First-principles data

Task: estimate the r2SCAN result for BSb (space group F4̄3m, #216).
Answer: highest Gamma-point phonon wavenumber of the calculated cell 631.7 1/cm

Task: estimate the PBEsol+DMFT result for ZrTi₂B₂ (space group I4/mmm, #139).
Answer: highest long-lived on-site d-electron moment in the paramagnetic (PM) phase 0.221 μ_B, largest instantaneous d-shell magnetic moment 1.626 μ_B and quasiparticle mass enhancement 1/Z 1.192

Q: What does PBEsol give for GaAl3P3N (space group Pmm2)?
A: The bulk modulus is 102 GPa.

Task: estimate the DD-RSH-CAM result for RbTlIn2Cl4 (space group P2/m).
Answer: theoretical minimum direct band gap 3.700 eV